Simulation summary

r2SCAN meta-GGA run on TiWRe [Cmcm], (010) surface finished: specific surface energy = 3.2 J/m^2
AMSET without the carriers' screening of phonons (r2SCAN's bands fitted to HSE06's, without spin-orbit coupling) run on AsP3Si2Zn2 [C2, No. 5], temperature: 600, bands: hse06, carriers: holes, doping: 19 finished: μh (AMSET, 600 K) = 101 cm2/V·s, hole mobility μh at 600 K along the second-highest-mobility axis (AMSET) = 93 cm2/V·s, ratio of POP to total scattering rate for holes in the pristine crystal at T = 600 K = 90 %, inverse hole lifetime due to polar phonons in the impurity-free crystal at 600 K = 32.2 per ps, AMSET-calculated mobility at 600 K for a hole concentration of 10¹⁹ cm⁻³ = 55 cm2/V·s, AMSET-predicted p-type electrical conductivity at a carrier density of 10¹⁹ cm⁻³ and T = 600 K = 89 S/cm
r2SCAN meta-GGA run on PbSb2O6 [P-31m] finished: ρ_calc = 6.83 g/cm^3, energy above the convex hull of competing phases = -84 meV/atom, atomization energy per atom = 4.29 eV atom⁻¹
DD-r2SCANH with spin-orbit coupling run on GaInTe4Zn [I-4, No. 82] finished: calculated Eg = 1.7 eV